With rSCAN, we obtain for Rh2Ti (Cmmm, No. 65) (remark: doubtful: it includes the strain energy of another functional's geometry) a heat of formation of -0.76 eV/atom.
With DFT-LDA, we obtain for AgInSeTe (Cc) a heat of formation of -0.28 eV/atom.
Calculations on hexagonal vanadium disilicide with rSCAN (remark: doubtful: it includes the strain energy of another functional's geometry) yield a heat of formation of -0.45 eV/atom. In the lab, it shows a formation enthalpy of -125.52 kJ/mol, or -0.43364 eV/atom (298 K).
Calculations on ZrCo2Ge2 (I4/mmm, No. 139) with HSE06 hybrid DFT yield a heat of formation of -0.34 eV/atom.
Calculations on Bi2AuK4Rb (R-3m, No. 166) with r2SCAN meta-GGA yield a heat of formation of -0.53 eV/atom.
With HSE06 hybrid DFT, we obtain for RhRuTi2 (Fm-3m, No. 225) (remark: doubtful: it includes the strain energy of another functional's geometry) a heat of formation of -0.92 eV/atom.
With r2SCAN meta-GGA, we obtain for Hg6S2Te3Se (Cm) a heat of formation of -0.18 eV/atom.
Calculations on SnHg2SiAs4 (I-4, No. 82) with PET-OMAD-S (machine-learned potential) yield a heat of formation of 0.00 eV/atom.